Relaxed structures from a DFT study of Cl on Te's site next to a vacancy of Cd in CdTe (F-43m)

They can include metastable forms and reference structures, such as a clean host or a free molecule. Learned potentials proposed many of the starting structures, and made any amorphous part.

A periodic cell (Cd127ClTe127, charge +1), relaxed in r2SCAN:
255
Lattice="-13.1149 13.1149 13.1149 13.1149 -13.1149 13.1149 13.1149 13.1149 -13.1149" pbc="T T T"
Cd 13.122 9.834 -9.832
Cd 9.837 13.119 -9.832
Te 11.474 11.471 -8.195
Cd 13.121 6.555 -6.555
Cd 9.831 9.829 -6.555
Cd 6.558 13.118 -6.555
Cd 13.114 13.111 -6.554
Te 14.763 4.92 -4.913
Te 11.479 8.194 -4.918
Te 8.197 11.476 -4.918
Te 4.923 14.76 -4.913
Cd 13.12 3.277 -3.277
Cd 9.838 6.549 -3.284
Cd 16.396 6.563 -3.268
Cd 6.552 9.835 -3.284
Cd 13.12 9.833 -3.28
Cd 3.28 13.117 -3.277
Cd 9.836 13.117 -3.28
Cd 6.566 16.393 -3.268
Cd 3.278 19.685 -3.279
Te 8.19 8.187 -1.651
Te 14.763 1.642 -1.635
Te 4.918 4.915 -1.639
Te 11.478 4.916 -1.638
Te 18.04 4.915 -1.639
Te 14.757 8.206 -1.624
Te 4.919 11.476 -1.638
Te 11.479 11.476 -1.643
Te 1.644 14.76 -1.634
Te 8.209 14.755 -1.624
Te 4.918 18.038 -1.639
Cd 13.121 -0.001 0.001
Cd 3.269 3.267 -0.015
Cd 9.838 3.27 -0.005
Cd 16.396 3.287 0.009
Cd 6.555 6.552 -0.002
Cd 13.118 6.555 0.001
Cd 19.663 6.562 0.008
Cd 3.273 9.835 -0.005
Cd 9.831 9.829 -0.03
Cd 0.002 13.118 0.001
Cd 6.558 13.115 0.001
Cd 13.11 13.107 0.008
Cd 3.289 16.393 0.009
Cd 6.565 19.66 0.008
Cd 16.353 9.86 0.052
Cd 9.863 16.35 0.052
Te 21.318 -1.64 1.639
Te -1.638 1.637 1.637
Te 4.913 1.635 1.638
Te 11.479 1.636 1.64
Te 18.047 1.639 1.63
Te 1.638 4.91 1.638
Te 8.19 4.903 1.633
Te 4.906 8.187 1.633
Te 11.446 8.186 1.632
Te 8.189 11.444 1.632
Te 1.639 11.476 1.64
Te 1.641 18.044 1.629
Te -1.638 21.315 1.639
Te 14.757 4.93 1.652
Te 18.02 8.206 1.652
Te 4.933 14.755 1.652
Te 8.209 18.018 1.652
Cd 6.559 -3.279 3.278
Cd 13.122 -3.278 3.28
Cd 19.674 -3.283 3.281
Cd 3.277 -0.005 3.279
Cd 9.831 -0.001 3.274
Cd 16.402 0.001 3.273
Cd -0.002 3.274 3.279
Cd 6.552 3.27 3.281
Cd 13.12 3.274 3.279
Cd 19.661 3.292 3.283
Cd 3.273 6.549 3.281
Cd 9.831 6.524 3.274
Cd -3.277 6.556 3.278
Cd 16.353 6.606 3.306
Cd 0.002 9.829 3.274
Cd 6.527 9.829 3.274
Cd 13.085 9.805 3.251
Cd -3.275 13.119 3.28
Cd 3.277 13.117 3.279
Cd 9.808 13.081 3.251
Cd 0.004 16.4 3.273
Cd 6.609 16.35 3.307
Cd -3.28 19.671 3.281
Cd 3.294 19.658 3.283
Cl 11.213 11.21 4.656
Te 8.203 -4.922 4.92
Te 4.921 -1.642 4.922
Te 11.473 -1.64 4.916
Te 18.036 -1.639 4.918
Te 1.64 1.637 4.923
Te 8.197 1.636 4.922
Te 14.762 1.637 4.919
Te 21.306 1.649 4.918
Te -1.64 4.919 4.922
Te 4.919 4.916 4.921
Te 11.479 4.911 4.922
Te 18.012 4.941 4.915
Te -4.919 8.2 4.92
Te 1.639 8.194 4.922
Te 8.189 8.186 4.889
Te -1.638 11.471 4.917
Te 4.914 11.476 4.922
Te -4.921 14.752 4.92
Te 1.64 14.759 4.919
Te -1.636 18.034 4.918
Te 4.944 18.01 4.915
Te 1.651 21.303 4.917
Te 14.726 8.266 4.958
Te 8.27 14.723 4.958
Cd 9.807 9.805 6.528
Cd 3.287 -3.287 6.562
Cd 9.837 -3.278 6.565
Cd 16.392 -3.281 6.556
Cd 6.558 -0.001 6.564
Cd 13.114 0 6.557
Cd -3.285 3.285 6.562
Cd 3.28 3.277 6.563
Cd 9.835 3.274 6.563
Cd 16.395 3.282 6.562
Cd 0.002 6.555 6.564
Cd 6.558 6.555 6.561
Cd 13.109 6.562 6.552
Cd -3.275 9.834 6.565
Cd 3.277 9.833 6.563
Cd 0.003 13.111 6.557
Cd 6.565 13.107 6.552
Cd -3.279 16.389 6.556
Cd 3.285 16.393 6.562
Te 4.932 -4.931 8.199
Te 11.477 -4.924 8.197
Te 18.028 -4.923 8.196
Te 1.647 -1.642 8.198
Te 8.191 -1.643 8.209
Te 14.755 -1.638 8.198
Te -1.639 1.644 8.198
Te 4.922 1.642 8.206
Te 11.475 1.637 8.205
Te -4.929 4.93 8.199
Te 1.644 4.92 8.206
Te 8.209 4.93 8.2
Te 14.752 4.927 8.196
Te -1.64 8.188 8.209
Te 4.933 8.206 8.2
Te 11.515 8.266 8.169
Te -4.921 11.475 8.197
Te 1.64 11.473 8.205
Te 8.27 11.512 8.169
Te 4.93 14.75 8.195
Te -1.635 14.752 8.198
Te -4.92 18.025 8.196
Cd 9.838 -6.569 9.837
Cd 16.384 -6.576 9.827
Cd 13.113 -3.281 9.835
Cd 3.28 0.001 9.843
Cd 9.83 0.001 9.845
Cd 0.004 3.278 9.843
Cd 6.566 3.286 9.839
Cd 13.119 3.282 9.838
Cd 3.289 6.563 9.839
Cd 9.863 6.606 9.796
Cd -6.567 9.836 9.837
Cd 0.004 9.828 9.845
Cd 6.609 9.86 9.796
Cd 13.21 9.956 9.772
Cd -3.279 13.11 9.834
Cd 3.286 13.116 9.838
Cd 9.959 13.21 9.771
Cd -6.573 16.382 9.827
Cd 6.573 16.391 9.836
Cd 6.546 -3.278 9.852
Cd -3.275 6.544 9.852
Te 11.489 -8.227 11.448
Te 14.744 8.225 11.449
Te -8.225 11.486 11.447
Te 8.228 14.742 11.45
Te 8.197 -4.923 11.48
Te 14.753 -4.923 11.471
Te 4.898 -1.646 11.502
Te 11.475 -1.639 11.479
Te 1.638 1.635 11.488
Te 8.187 1.638 11.49
Te -1.643 4.895 11.502
Te 4.918 4.915 11.484
Te 11.472 4.941 11.456
Te -4.921 8.194 11.48
Te 1.641 8.184 11.49
Te 8.209 8.206 11.463
Te -1.636 11.472 11.479
Te 4.944 11.469 11.456
Te 11.484 11.482 11.46
Te -4.92 14.75 11.471
Cd 9.839 -9.838 13.106
Cd 13.116 -6.58 13.095
Cd 9.838 -3.283 13.117
Cd 6.541 -0.002 13.135
Cd 3.278 3.276 13.131
Cd 9.839 3.292 13.104
Cd 0 6.539 13.134
Cd 6.565 6.562 13.106
Cd 13.115 6.574 13.099
Cd -9.836 9.836 13.106
Cd -3.28 9.836 13.117
Cd 3.294 9.837 13.104
Cd 9.847 9.844 13.106
Cd -6.579 13.114 13.094
Cd 6.577 13.113 13.099
Te 11.48 -4.93 14.745
Te 11.475 1.649 14.749
Te -4.928 11.478 14.744
Te 1.651 11.472 14.749
Te 8.197 -8.196 14.752
Te 1.611 -1.603 14.828
Te 8.196 -1.64 14.761
Te -1.6 1.608 14.828
Te 4.892 1.627 14.786
Te 1.629 4.889 14.786
Te 8.194 4.919 14.755
Te -8.193 8.194 14.752
Te -1.638 8.193 14.761
Te 4.922 8.191 14.755
Te -11.476 11.475 14.751
Cd 6.548 -3.271 16.405
Cd 6.548 3.277 16.397
Cd -3.268 6.545 16.405
Cd 3.279 6.546 16.396
Cd 3.213 0.094 16.517
Cd 0.097 3.21 16.517
Te 4.902 -1.633 18.042
Te -1.63 4.898 18.043
Te 4.891 4.888 18.047
Te 1.639 8.191 18.035
Te 8.187 8.185 18.038
Te 1.473 1.47 18.226
Cd 3.19 3.188 19.605
Cd 6.541 -6.541 19.673
Cd 6.535 0.006 19.681
Cd -6.539 6.539 19.673
Cd 0.008 6.532 19.681
Cd 6.537 6.534 19.674
Cd 3.214 -3.159 19.768
Cd -3.156 3.21 19.77
Te 1.473 -1.45 21.146
Te -1.447 1.47 21.146
Te 4.891 -4.889 21.302
Te 4.895 1.641 21.316
Te -4.887 4.889 21.302
Te 1.643 4.893 21.316
Cd 3.19 -0.069 22.862
Cd -0.068 3.188 22.863
Te 1.643 1.641 24.568
Cd 0.008 0.006 26.207

A periodic cell (Cd127ClTe127, charge +1), relaxed in HSE06:
255
Lattice="-13.1276 13.1276 13.1276 13.1276 -13.1276 13.1276 13.1276 13.1276 -13.1276" pbc="T T T"
Cd 13.118 9.845 -9.839
Cd 9.851 13.142 -9.849
Te 14.781 8.215 -8.212
Te 11.473 11.485 -8.205
Cd 13.147 6.576 -6.563
Cd 19.681 6.564 -6.557
Cd 9.831 9.833 -6.569
Cd 6.574 13.132 -6.566
Cd 13.117 13.128 -6.566
Te 14.777 4.939 -4.913
Te 21.32 4.922 -4.921
Te 8.254 4.956 -4.934
Te 11.508 8.226 -4.928
Te 8.205 11.482 -4.922
Te 4.929 14.773 -4.925
Te 11.476 14.776 -4.925
Cd 13.143 3.29 -3.274
Cd 19.681 3.293 -3.271
Cd 9.88 6.59 -3.283
Cd 16.406 6.587 -3.265
Cd 6.555 9.835 -3.297
Cd 13.14 9.858 -3.278
Cd 9.847 13.127 -3.288
Cd 6.559 16.427 -3.29
Cd 6.689 3.361 -3.203
Te 8.201 8.202 -1.65
Te 4.916 11.479 -1.653
Te 1.649 14.779 -1.652
Te 4.917 18.08 -1.658
Te 8.255 1.631 -1.608
Te 21.32 1.643 -1.643
Te 14.777 1.651 -1.625
Te 4.931 4.928 -1.636
Te 11.496 4.931 -1.633
Te 18.037 4.93 -1.634
Te 14.771 8.234 -1.612
Te 11.493 11.497 -1.63
Te 8.188 14.76 -1.65
Te 1.654 21.34 -1.646
Cd 0.061 0.027 -0.008
Cd 13.147 0.001 0.012
Cd 19.681 0.007 -0.001
Cd 3.27 3.256 -0.04
Cd 9.88 3.281 0.026
Cd 16.406 3.3 0.023
Cd 6.562 6.568 0.004
Cd 13.138 6.566 0.002
Cd 19.692 6.559 -0.005
Cd 3.267 9.834 -0.024
Cd 9.835 9.846 -0.028
Cd 0.013 13.129 -0.014
Cd 6.538 13.126 -0.009
Cd 3.29 16.421 -0.016
Cd 9.814 16.374 0.004
Cd -0.002 19.681 0.017
Te 4.915 1.634 1.62
Te 1.643 4.899 1.619
Te 8.201 4.914 1.638
Te -1.625 8.191 1.626
Te 4.899 8.193 1.629
Te 11.45 8.196 1.632
Te 1.643 11.482 1.628
Te 8.176 11.457 1.628
Te -1.618 14.786 1.617
Te 4.923 14.777 1.639
Te 1.655 18.059 1.635
Te 1.639 -1.637 1.651
Te 14.781 -1.647 1.651
Te 21.304 -1.629 1.666
Te 11.508 1.636 1.662
Te 18.047 1.65 1.651
Te 14.771 4.952 1.67
Te 11.458 14.672 1.667
Cd 13.102 9.796 3.232
Cd 6.554 -3.263 3.267
Cd 13.119 -3.275 3.281
Cd 19.681 -3.296 3.3
Cd 3.29 0.008 3.286
Cd 9.831 -0.005 3.269
Cd 16.414 0.002 3.291
Cd 0.005 3.266 3.267
Cd 6.555 3.267 3.271
Cd 13.14 3.286 3.294
Cd 19.682 3.304 3.288
Cd -3.243 6.531 3.271
Cd 3.267 6.54 3.27
Cd 9.835 6.537 3.282
Cd 16.388 6.621 3.312
Cd 0.008 9.834 3.27
Cd 6.511 9.836 3.272
Cd -3.238 13.131 3.265
Cd 3.269 13.132 3.269
Cd 9.738 13.088 3.299
Cd 0.01 16.416 3.277
Cd 6.579 16.39 3.294
Cd -3.283 19.693 3.284
Cd 3.296 19.705 3.275
Cl 11.186 11.219 4.655
Te 8.176 -4.897 4.934
Te 14.766 -4.912 4.927
Te 4.926 -1.632 4.925
Te 11.473 -1.641 4.921
Te 18.053 -1.639 4.931
Te 1.639 1.634 4.924
Te 8.205 1.642 4.918
Te 14.769 1.64 4.933
Te 21.329 1.655 4.919
Te -1.619 4.901 4.926
Te 4.916 4.911 4.915
Te 11.493 4.934 4.933
Te 18.034 4.957 4.928
Te -4.863 8.165 4.933
Te 1.643 8.192 4.918
Te 8.175 8.192 4.893
Te -1.619 11.482 4.918
Te 4.899 11.483 4.919
Te -4.858 14.794 4.899
Te 1.646 14.776 4.921
Te 4.93 18.048 4.914
Te -1.616 18.071 4.914
Te 14.764 8.312 4.967
Te 8.223 14.756 4.966
Cd 13.18 6.555 6.536
Cd 9.738 9.864 6.524
Cd 13.188 -6.572 6.591
Cd 3.286 -3.273 6.566
Cd 9.851 -3.285 6.578
Cd 16.417 -3.278 6.571
Cd 6.574 -0.002 6.568
Cd 13.117 -0.002 6.564
Cd -3.297 3.298 6.564
Cd 3.281 3.27 6.565
Cd 9.847 3.276 6.563
Cd 16.421 3.28 6.557
Cd 0.013 6.55 6.565
Cd 6.538 6.555 6.562
Cd -3.238 9.829 6.567
Cd 3.269 9.834 6.568
Cd -6.428 13.133 6.57
Cd 0.013 13.128 6.563
Cd 6.524 13.124 6.56
Cd -3.239 16.426 6.565
Cd 3.281 16.421 6.567
Cd 9.884 16.309 6.73
Te 11.627 14.613 8.048
Te 11.458 8.231 8.108
Te 4.92 -4.912 8.214
Te 11.491 -4.945 8.199
Te 18.043 -4.943 8.198
Te 1.642 -1.63 8.204
Te 8.201 -1.644 8.219
Te 14.767 -1.64 8.198
Te 4.929 1.639 8.209
Te 11.476 1.639 8.212
Te 1.649 4.912 8.215
Te 8.187 4.914 8.196
Te 14.766 4.918 8.201
Te -4.941 4.951 8.201
Te -1.618 8.182 8.222
Te 4.923 8.203 8.213
Te -4.858 11.463 8.23
Te 1.646 11.486 8.212
Te 8.223 11.53 8.192
Te -7.976 14.812 8.248
Te -1.617 14.774 8.21
Te 4.914 14.775 8.21
Cd 9.884 13.294 9.745
Cd 16.397 -6.604 9.82
Cd 13.133 -3.297 9.829
Cd 3.294 -0.007 9.843
Cd 16.409 0.001 9.834
Cd -0.013 3.286 9.842
Cd 13.114 3.279 9.849
Cd 9.814 6.568 9.81
Cd 16.419 6.575 9.792
Cd -6.562 9.858 9.84
Cd 6.579 9.858 9.826
Cd 9.84 -6.576 9.85
Cd 6.554 -3.276 9.868
Cd 9.83 0.001 9.862
Cd 6.559 3.274 9.862
Cd 3.29 6.548 9.857
Cd -3.281 6.557 9.857
Cd 0.011 9.842 9.852
Cd -3.239 13.129 9.862
Cd 3.281 13.131 9.857
Cd 12.72 9.554 10.194
Te -8.266 11.521 11.397
Te 11.486 -8.221 11.47
Te 8.205 -4.923 11.487
Te 14.77 -4.945 11.463
Te 4.906 -1.635 11.52
Te 11.509 -1.637 11.465
Te 1.638 1.638 11.482
Te 8.187 1.638 11.515
Te -1.65 4.901 11.517
Te 4.917 4.906 11.516
Te 11.477 4.953 11.465
Te -4.927 8.211 11.482
Te 1.655 8.2 11.494
Te 8.209 8.215 11.481
Te -1.616 11.478 11.507
Te 4.93 11.479 11.484
Te 11.411 11.578 11.517
Cd 9.84 -9.841 13.115
Cd 13.131 -6.585 13.106
Cd 9.885 -3.292 13.095
Cd 0.052 -0.028 13.119
Cd 3.291 3.228 13.138
Cd 9.846 3.294 13.12
Cd -6.555 6.567 13.126
Cd -0.002 6.581 13.117
Cd 6.572 6.562 13.13
Cd -3.283 9.848 13.129
Cd 3.296 9.84 13.141
Cd -9.834 9.904 13.125
Cd -6.598 13.123 13.08
Cd 3.26 -3.252 13.184
Cd 6.537 0.004 13.174
Cd 9.808 9.872 13.161
Te 11.491 -11.493 14.746
Te 8.265 -1.631 14.729
Te -8.208 8.222 14.742
Te -4.943 11.496 14.74
Te 8.206 -8.204 14.768
Te 4.927 -4.922 14.769
Te -4.918 4.917 14.779
Te 1.654 4.919 14.776
Te 8.2 4.919 14.775
Te -1.649 8.196 14.778
Te 4.919 8.179 14.785
Te 11.478 8.214 14.759
Te 1.637 -1.597 14.875
Te 4.867 1.608 14.856
Cd -0.408 3.631 16.117
Cd 6.712 -3.369 16.322
Cd 6.564 3.276 16.422
Cd -3.32 6.597 16.435
Cd 3.293 6.561 16.468
Cd 3.365 -0.073 16.61
Te 5.182 -1.689 18.002
Te 4.86 4.833 18.085
Te -1.717 4.954 18.142
Te 8.184 8.176 18.06
Te 1.707 0.979 18.707
Cd 3.365 -3.083 19.619
Cd 6.537 -6.518 19.695
Cd 6.529 6.516 19.686
Cd 3.325 3.125 19.799
Te 1.708 -0.986 20.671
Te 4.868 -4.836 21.299
Te 1.644 4.849 21.329
Cd 3.325 0.108 22.818
Cd -0.127 3.201 22.893
Te 1.644 1.638 24.541

A periodic cell (Cd127ClTe127, charge -1), relaxed in HSE06:
255
Lattice="-13.1276 13.1276 13.1276 13.1276 -13.1276 13.1276 13.1276 13.1276 -13.1276" pbc="T T T"
Te 11.487 11.485 -8.215
Cd 6.573 6.575 -6.568
Cd 16.407 9.836 -6.573
Cd 9.849 9.85 -6.574
Cd 13.118 13.125 -6.573
Cd 9.829 16.42 -6.563
Te 8.206 4.924 -4.924
Te 14.768 4.922 -4.924
Te 4.923 8.206 -4.922
Te 11.487 8.205 -4.925
Te 18.055 8.196 -4.927
Te 8.204 11.486 -4.924
Te 11.478 14.773 -4.927
Te 8.182 18.068 -4.927
Cd 6.567 3.285 -3.28
Cd 13.131 3.284 -3.278
Cd 3.283 6.565 -3.279
Cd 9.849 6.567 -3.279
Cd 16.412 6.559 -3.282
Cd 6.565 9.848 -3.278
Cd 13.128 9.846 -3.284
Cd 3.279 13.135 -3.273
Cd 9.841 13.13 -3.282
Cd 6.547 16.42 -3.279
Cd 3.15 19.751 -3.147
Te 14.772 1.646 -1.633
Te 4.911 4.909 -1.64
Te 11.484 4.92 -1.634
Te 18.053 4.918 -1.641
Te 1.638 8.204 -1.637
Te 8.202 8.202 -1.634
Te 14.766 8.201 -1.64
Te 4.928 11.49 -1.633
Te 11.482 11.484 -1.64
Te 1.639 14.778 -1.642
Te 8.199 14.772 -1.641
Te 4.907 18.061 -1.649
Cd 3.15 22.838 -0.062
Cd 13.127 0.003 0.004
Cd 19.704 -0.001 0.007
Cd 3.253 3.227 -0.04
Cd 9.836 3.274 0.002
Cd 16.408 3.293 0.017
Cd 22.968 3.26 0.004
Cd 6.556 6.554 0.002
Cd 13.124 6.565 0.013
Cd 19.683 6.561 0.01
Cd 3.285 9.845 0.004
Cd 9.847 9.842 0.012
Cd 16.41 9.842 -0.001
Cd 0.005 13.137 -0.004
Cd 6.575 13.126 0.016
Cd 13.124 13.128 -0.002
Cd 3.281 16.422 0.007
Cd 9.843 16.401 0.009
Cd 6.542 19.686 0.004
Te 14.769 -1.641 1.642
Te 4.909 1.626 1.628
Te 11.486 1.644 1.646
Te 18.05 1.644 1.646
Te 24.621 1.625 1.628
Te 1.644 4.899 1.621
Te 8.202 4.92 1.643
Te 21.33 4.92 1.643
Te -1.644 8.197 1.643
Te 4.926 8.204 1.645
Te 1.641 11.487 1.641
Te 14.765 11.483 1.639
Te 4.926 14.768 1.646
Te 8.202 18.048 1.643
Te 1.63 18.072 1.618
Te 4.907 21.339 1.628
Te 1.633 24.606 1.614
Te 14.772 4.941 1.664
Te 11.488 8.207 1.658
Te 18.038 8.203 1.655
Te 8.223 11.49 1.664
Te 11.484 14.756 1.655
Cd -0.007 22.967 3.243
Cd 13.122 -3.279 3.28
Cd 3.255 -0.027 3.259
Cd 9.829 -0.002 3.27
Cd 16.409 0.003 3.287
Cd 22.966 -0.001 3.268
Cd -0.004 3.264 3.27
Cd 6.552 3.27 3.269
Cd 13.123 3.293 3.298
Cd 19.68 3.293 3.293
Cd 3.28 6.546 3.269
Cd -3.291 6.56 3.289
Cd 9.84 6.559 3.303
Cd 16.38 6.602 3.336
Cd 0.003 9.841 3.28
Cd 6.574 9.841 3.298
Cd 13.133 9.852 3.303
Cd -3.27 13.131 3.272
Cd 3.285 13.127 3.287
Cd 9.884 13.098 3.336
Cd 0.008 16.429 3.262
Cd 6.575 16.398 3.293
Cd 3.281 19.684 3.267
Te 14.766 -4.921 4.922
Te 4.917 -1.641 4.919
Te 11.478 -1.638 4.917
Te 18.057 -1.646 4.916
Te 1.641 1.635 4.92
Te 8.199 1.641 4.919
Te 14.769 1.643 4.928
Te 21.327 1.643 4.922
Te -1.641 4.917 4.919
Te 4.923 4.917 4.919
Te 11.493 4.934 4.938
Te 18.036 4.934 4.937
Te -4.936 8.202 4.935
Te 1.644 8.196 4.917
Te 8.215 8.211 4.938
Te -1.639 11.485 4.922
Te 4.924 11.487 4.928
Te -4.911 14.776 4.915
Te 1.637 14.775 4.916
Te 8.215 14.754 4.937
Te 4.926 18.045 4.922
Te -1.64 18.057 4.915
Te -4.916 21.333 4.915
Te 1.64 21.333 4.912
Te 14.726 8.222 4.993
Te 11.504 11.444 4.994
Cd 13.123 -6.562 6.562
Cd 9.84 -3.282 6.56
Cd 16.411 -3.276 6.562
Cd 6.558 -0.001 6.559
Cd 13.118 0.008 6.566
Cd 19.686 0.003 6.564
Cd 3.281 3.276 6.559
Cd 9.837 3.295 6.564
Cd 16.383 3.303 6.59
Cd 0 6.558 6.56
Cd 6.576 6.555 6.564
Cd 19.638 6.601 6.592
Cd -3.28 9.842 6.562
Cd 3.29 9.836 6.566
Cd -6.536 13.133 6.558
Cd 0.006 13.129 6.561
Cd 6.585 13.101 6.59
Cd -3.27 16.419 6.559
Cd 3.285 16.404 6.563
Cd 9.883 16.355 6.593
Cd 0.005 19.695 6.554
Cd 6.575 19.674 6.565
Cd 12.991 6.624 6.695
Cd 9.904 9.709 6.695
Te 14.765 -8.202 8.207
Te 11.482 -4.924 8.207
Te 1.641 -1.641 8.201
Te 8.203 -1.64 8.205
Te 14.768 -1.638 8.204
Te 4.929 1.647 8.209
Te 11.486 1.65 8.206
Te 18.045 1.643 8.204
Te 1.642 4.921 8.204
Te 8.225 4.944 8.215
Te 14.76 4.948 8.212
Te -1.641 8.2 8.206
Te 4.932 8.204 8.206
Te 17.981 8.222 8.246
Te -4.919 11.484 8.207
Te 1.644 11.486 8.204
Te 8.228 11.478 8.212
Te 11.504 14.698 8.247
Te -1.639 14.769 8.206
Te 4.924 14.763 8.204
Te 8.222 18.028 8.201
Te 11.647 8.366 8.378
Cd 9.846 -6.577 9.849
Cd 6.565 -3.287 9.842
Cd 13.128 -3.28 9.845
Cd 3.284 0.002 9.84
Cd 9.849 0.009 9.84
Cd -0.005 3.283 9.842
Cd 6.583 3.301 9.838
Cd -3.294 6.564 9.849
Cd 3.291 6.566 9.84
Cd 9.939 6.657 9.761
Cd 0.002 9.846 9.845
Cd -6.584 9.852 9.839
Cd -3.28 13.129 9.849
Cd -9.811 13.162 9.839
Cd 6.574 16.393 9.849
Cd 13.121 3.32 9.852
Cd 6.601 9.838 9.852
Cd 3.29 13.125 9.855
Cd 9.904 12.995 9.981
Te 14.595 8.366 11.323
Te 11.648 11.312 11.324
Te 11.488 -8.222 11.484
Te 8.202 -4.93 11.489
Te 4.923 -1.643 11.485
Te 11.486 -1.64 11.486
Te 1.639 1.641 11.485
Te 8.211 1.648 11.486
Te -1.648 4.92 11.489
Te 4.93 4.929 11.486
Te 11.489 4.955 11.483
Te -4.939 8.206 11.484
Te 1.642 8.204 11.487
Te 8.237 8.207 11.484
Te -8.275 11.444 11.468
Te -1.641 11.484 11.49
Te 4.932 11.485 11.486
Te -4.936 14.756 11.488
Te 8.215 14.753 11.479
Cd 13.212 6.658 13.032
Cd 9.939 9.93 13.033
Cd 13.123 -6.577 13.126
Cd 9.848 -3.286 13.125
Cd 6.573 0.004 13.116
Cd 3.285 3.29 13.116
Cd 9.868 3.312 13.104
Cd -0.004 6.566 13.125
Cd 6.594 6.586 13.105
Cd -3.294 9.841 13.126
Cd 3.291 9.85 13.124
Cd 12.992 12.995 13.066
Cd -6.618 13.098 13.088
Te 11.489 8.207 14.735
Te -4.946 11.49 14.749
Te 8.226 11.475 14.746
Te 8.206 -1.641 14.767
Te 4.93 1.648 14.758
Te 11.487 1.648 14.761
Te 1.641 4.923 14.768
Te 8.21 4.928 14.762
Te -1.648 8.202 14.771
Te 4.93 8.205 14.762
Cd 6.567 -3.285 16.407
Cd 3.286 0.005 16.382
Cd -0.003 3.284 16.407
Cd 6.575 3.293 16.398
Cd -3.285 6.554 16.417
Cd 3.285 6.575 16.4
Cd 9.868 6.587 16.378
Cd -6.581 9.842 16.397
Cd 6.583 9.853 16.39
Te 4.933 -1.616 18.041
Te 1.665 1.65 18.041
Te 4.93 4.934 18.042
Te -4.929 8.204 18.046
Te -1.644 4.909 18.062
Cd 3.317 -3.277 19.657
Cd 0.006 0.033 19.658
Cd 3.286 3.31 19.686
Cl 1.936 -1.346 21.037
Te 4.933 1.651 21.306
Cd 0.006 3.261 22.966
Te 1.599 1.57 24.595
